Computed values

a free-standing (-201) film of 6 cation layers cut from β (C2/m) Ga2O3, indexed on a 12.2 × 3.0 × 5.8 Å cell, 2×1 cell, with 4 H2O taken up on each face per 45 Å² cell | r²SCAN on r²SCAN+rVV10 geometries (remark: the same calculation in r2SCAN+rVV10 missed its lab check) | surface energy σ (mean of both faces, relative to the crystal and free H2O at 0 K): -0.66 J/m2 | ΔE per adsorbed H₂O with respect to the clean film (negative when adsorption is favored): -1.219 eV
Rh (Fm-3m), randomly placed P atoms on Rh sites, 2.9 per 100 lattice sites, atoms at rest, averaged over directions | PBEsol + Kubo-Greenwood (remark: not checked against measurements) | residual electrical resistivity: 11.7 μΩ cm | ρ_res/c (c = defect concentration): 4.1 μΩ cm per % of sites
amorphous InGaZnO4 of low density (5.53 g/cm³), Zn atom (bonded to 4 O; 3.85 Å from the defect) at interstitial H (charge +1; as a hydroxyl; nearest metals In at 2.6 Å, In at 2.6 Å, Ga at 2.8 Å, Zn at 3.1 Å and In at 3.1 Å) | r2SCAN (remark: not checked against measurements; a learned potential made the glass; includes a lasting rearrangement of the glass; without the cell's charged background, about 0.2 eV higher per unit of positive charge; with the core hole its sign may differ) | initial-state Zn 1s core-level shift (CLS) from the mean Zn binding energy in the defect-free film: -0.34 eV | Zn 1s binding energy shift in the initial-state approximation, relative to the same atom without the defect: -0.03 eV
La–La pair (neutral atoms, isolated), lowest electronic state found, head-on collision, by centre-of-mass energy | scalar-relativistic Hartree-Fock (remark: not checked against measurements) | turning-point distance for a collision energy of 1000 eV: 0.753 Å | turning-point distance for a collision energy of 3000 eV: 0.539 Å
the aqueous cleavage of the Si-O bond of Si(OSiH3)F2-OSiH3 (a cluster model of SiO2) by HF with acetic acid, 3 further explicit waters, etchant at 1 mol/L, its parts already together, associative path | r²SCAN-D4/SMD//B3LYP-D4 (remark: this method missed its lab check) | maximum Gibbs energy rise from the reactants or any minimum to a later transition state at 25 °C: 36.3 kJ/mol | log10 of the pseudo-first-order Eyring rate constant per bond in s⁻¹ at 25 °C and 1 mol/L preassociated etchant: 6.4
the gas-phase abstraction WO2Cl2 + CH3 → WO2Cl + CH3Cl | ωB97X-D3(BJ) | Hirshfeld partial charge on the W atom of the first product: 0.77 e | C-Cl bond length in the second product (bond formed by the reaction): 1.77 Å | Mayer's bond order for the new carbon-chlorine bond in the second-listed product: 0.97 | partial atomic charge of carbon in the second product (Hirshfeld method): -0.08 e
ZnTe (F-43m), H migration by the interstitial mechanism, path: the lowest for long-range travel, charge +1 | r2SCAN (remark: a rival form or path lies close; not checked against measurements) | pressure derivative of the migration barrier, dE_m/dP: -7.4 Å3 | dE_m/dε for in-plane biaxial strain, (001) plane (ε > 0 in tension, min. over orientations): 8 meV/% | maximum ∂Em/∂ε_biax over orientations, (001) plane, tensile strain positive: 47 meV/% | lower limit over orientations of the slope of hopping barrier versus tensile strain, uniaxial loading along [110]: 4 meV/% | (∂Em/∂ε)_max over orientations, uniaxial stress along [110], tension positive: 44 meV/%
aqueous half-reaction [Cu(C3H6NO3)(H2O)4]⁺ + e⁻ ⇌ [Cu(C3H6NO3)(H2O)2] + 2 H2O, ligand, in any protonation state: L-serinate | LC-ωPBE-D3(BJ)/SMD//B3LYP-D4 with no outer waters and a literature proton hydration energy (remark: the same calculation in ωB97M-V/SMD missed its lab check; the method's mean absolute error on like measurements is 0.44 V; a structure keeps a stray imaginary mode) | standard reduction potential E° versus the standard hydrogen electrode: 0.24 V
oxygen-vacancy–fluorine complex near the interface of an amorphous HfO₂ film on amorphous InGa₃Zn₂O₈, 0.7 Å into the amorphous InGa3Zn2O8 from interface 1 | HISS (remark: one site in one model; a nearby site is lower; a lower state of another sort isn't counted; a lower structure may be missing; not checked against measurements) | passivation reaction energy referenced to F₂ molecules, with the Fermi level at mid-gap of amorphous InGa₃Zn₂O₈ (negative = exothermic): -2.46 eV | reaction energy of passivation by HF with release of 1/2 H₂, Fermi level at midgap of amorphous InGa₃Zn₂O₈ (negative = exothermic): 0.58 eV
a-InGaZnO (In:Ga:Zn = 5:1:6), Ga atom (neighbours O at 1.85, 1.86 and 1.87 Å; H at 1.63 Å; nearest metal In at 3.02 Å; 1.63 Å from the defect) at an O vacancy holding one H (charge +1; as H on metal; the missing O was bonded to 1 In, 1 Ga and 1 Zn; nearest metals Zn at 1.8 Å, Ga at 2.0 Å, In at 2.7 Å, Zn at 3.3 Å and Zn at 3.4 Å) | r2SCAN (remark: such values missed their lab check; a learned potential made the glass) | C_Q(⁷¹Ga): -13.5 MHz | η (EFG): 0.62
Tb-substituted polar orthorhombic HfO₂ with Tb on 12.5% of cation sites and 3.12% of the O sites vacant to compensate it, stress-free, one quasi-random Hf28Tb4O62 cell | r²SCAN+rVV10 | mean Born charge of terbium: 3.98 e | mean Born charge of hafnium: 5.14 e | mean Born charge of oxygen: -2.58 e
dissociation of adsorbed cyclo[C(CHCH₃)CCHCHCH] into cyclo[C(CHCH₂)CCHCHCH]* and H* on Ru(10-15) | r²SCAN+rVV10//rev-vdW-DF2 (remark: not checked against measurements) | reaction energy relative to isolated adsorbed species, without coadsorbate interactions: -0.75 eV
gaseous Fe(CO)2⁻, doublet, anion of: dicarbonyliron | ωB97X-D3(BJ) (remark: a ground state's spin is unsure) | charge on the Fe atom from Hirshfeld population analysis (HPA): -0.20 e | Hirshfeld charge per carbonyl ligand: -0.40 e | Hirshfeld spin density on Fe: 2.14 | Hirshfeld spin population ρs of each carbonyl: -0.57
oxygen-vacancy–hydrogen complex near the interface of an amorphous SiO₂ film on amorphous InGaZnO₄, 5.6 Å into the amorphous SiO2 from interface 1 | r2SCAN (remark: one site in one model; not checked against measurements) | dissociation energy for release of a free H atom, defect charge q = +1 in both initial and final states: 4.26 eV | binding energy with respect to atomic H (positive = exothermic binding) at EF = EC of amorphous InGaZnO₄: 3.35 eV
amorphous SiO2 with 4.1 OH per nm², etch step (*O)3Si(OH) + H2O(g) → (*O)2Si(OH)2 + *OH (H2O breaking the Si-O back bond, with a neighbouring group of the surface as the proton's relay), at the Si that starts bonded to O at 1.59, O at 1.62, O at 1.64 and O at 1.65 Å, whose 1.65 Å bond breaks, 1.45 nm² cell | transition-state theory on HSE06-D3(BJ)//r²SCAN+rVV10 with a ωB97M-V cluster correction (remark: r2SCAN+rVV10 missed its lab check on barriers; a higher saddle may lie on the way; one patch of a glass that a learned potential made; one site of one small amorphous model; the surface is metastable, as it has a lower form) | base-10 logarithm of the reaction rate in s⁻¹ per unoccupied site, starting from the gaseous reactant at 1 Torr and 25 °C: -14.7 | base-10 logarithm of the reaction rate in s⁻¹ per unoccupied site, starting from the gaseous reactant at 1 Torr and 250 °C: -7.9 | base-10 logarithm of the reaction rate in s⁻¹ per unoccupied site, starting from the gaseous reactant at 1 Torr and 600 °C: -4.1 | common logarithm of the rate coefficient in s⁻¹ for crossing the barrier from the adsorbed state at 25 °C: -14.0 | common logarithm of the rate coefficient in s⁻¹ for crossing the barrier from the adsorbed state at 250 °C: -3.0 | common logarithm of the rate coefficient in s⁻¹ for crossing the barrier from the adsorbed state at 600 °C: 2.8
aminated monoclinic HfO2(001), with 3.8 bridging NH2 and 3.8 bridging OH per nm², after replacing 0.9 NH2 per nm² by Br, 1.05 nm² cell | r²SCAN+rVV10 (remark: a rebuilt layer, which a real surface needn't reach; the starting surface has a lower form) | Ev of the slab relative to E_vac: -5.68 eV | lowest empty electronic level of the slab, measured from vacuum: -1.50 eV
fivefold-coordinated site on GaF₃(01-12), reaction GaCl2* + F* + SiCl4(g) → GaCl3* + SiFCl3(g) at a top Ga atom (originally bonded to 5 F), 2.01 nm² cell | rev-vdW-DF2//r²SCAN+rVV10 (remark: not checked against measurements; a state may be metastable) | ligand uptake energy (negative = exothermic): -0.05 eV
180° domain wall on the (11-20) plane in wurtzite BeO, the armchair inversion boundary, at -2% biaxial strain across the polar axis | r²SCAN+rVV10 (remark: not checked against measurements; small changes of the gap are unreliable) | computed band-gap energy (of a single domain, on the supercell's k-mesh): 8.84 eV | computed band-gap energy (with the walls, on the supercell's k-mesh): 8.86 eV | valence band edge relative to the single-domain value: -0.03 eV | conduction-band edge shift relative to a single domain: -0.01 eV
scission of surface-bound IrH(CO) into surface-bound IrH and CO on Ir(111) | rev-vdW-DF2 | stretched Ir-C bond length in the TS geometry (bond breaking): 2.51 Å | transition-state imaginary-mode wavenumber with immobile slab atoms, sign dropped: 80 cm^-1 | net atomic Bader charges summed over the adsorbate in the transition state: -0.21 e | zero-point energy contribution to the forward activation barrier: -0.02 eV
reaction Co(acac)2(g) + Si2H6(g) → CoSi2(s) + 3 C2H2(g) + 4 CO(g) + 7 H2(g), acac: acetylacetonate | ωB97M-V with measured sublimation enthalpies and rev-vdW-DF2's formation energy of the solid (remark: this method missed its lab check) | ΔH(298 K) of reaction: 8.94 eV
hydroxylated monoclinic ZrO₂(-111) with 4.5 bridging OH nm⁻², reaction [C4H8O]H* + Ru(EtCp)2 → [C4H8O]Ru(EtCp)* + EtCpH (Ru(EtCp)2 = bis(ethylcyclopentadienyl)ruthenium) at a full inhibitor layer of butanal (bound by butanal + H* → C4H9O*; 3.0 per nm²), less one molecule per cell,, 1.33 nm² cell | rev-vdW-DF2//r²SCAN+rVV10 (remark: not checked against measurements; the separated products may be too high) | reaction energy between isolated reactants and isolated products: 1.90 eV
an O vacancy near the interface of orthorhombic Hf0.5Zr0.5O2(100) on amorphous SiO2, 1.8 Å into the amorphous SiO2 from interface 1, total charge 0, reaction: Si-Si + H2O → Si-OH + H-Si | HSE06 (remark: one path at one site in one model; not checked against measurements) | formation energy of the initial state from the neutral site and gas-phase H₂O: -0.48 eV | transition-state energy, ETS, with the bare neutral site and H₂O in the gas phase as the energy zero: 1.74 eV | energy of the reaction-path end point relative to the neutral site and H₂O at infinite separation: -0.14 eV
wurtzite Ga₀.₇₅Sc₀.₂₅N with 12.5% Y on the cation sublattice, stress-free, one quasi-random Ga30Sc12Y6N48 cell, uniform polarization reversal through the layered hexagonal structure | r²SCAN+rVV10 (remark: not checked against measurements) | barrier height for polarization switching: 188.6 meV per formula unit | ΔE between final and initial polarization states, E_final − E_initial, with dopants kept on their original sites: 4.2 meV per formula unit
4H-SiC(1-100) with an overlayer of SiO₂, C atom (bonded to 4 Si at 1.88 to 1.89 Å; 0.3 Å into the 4H-SiC from the interface) in a stack | PBEsol ΔSCF on HSE06 geometries (remark: atoms' shifts narrowly missed their lab check; one small model of the interface) | ΔBE(C 1s) vs. the 4H-SiC interior mean: 0.25 eV | C 1s binding energy shift due to initial-state effects, relative to the average inside the 4H-SiC: 0.00 eV | final-state screening component of the C 1s XPS shift from the mean line in the bulk-like region of the 4H-SiC: 0.25 eV